Calculated properties

According to DFT-PBEsol, Ge_Sb in Na9Sb2P in C2/m (1 in 4) (remark: doubtful: the moment doesn't fit the electron count, so bands are partly filled on this k-mesh) has a net magnetic moment of the simulation cell (spin only) of 0.777 μ_B and a highest spin moment of any atom of 0.159 μ_B.
According to PBE+D3(BJ), neutral V_Bi (next to 6 Se) in laitakarite (Bi4Se3) (28-atom cell) (remark: doubtful: the moment doesn't fit the electron count, so bands are partly filled on this k-mesh) has a net magnetic moment of the simulation cell (spin only) of 0.633 μ_B and a highest spin moment of any atom of 0.050 μ_B.